Formula; Space group; Case; Functional; Substitution energy [eV]
ramsdellite-type titania; -; point defect P_O (site 1 of 2), 1 in every 16 substituted; r2SCAN+D3(BJ)-ATM; 6.94
ordered GaTe0.5Se0.5; P-6m2, hexagonal; point defect Cl_Te, 1 in every 8 substituted; r2SCAN+D3(BJ); 0.15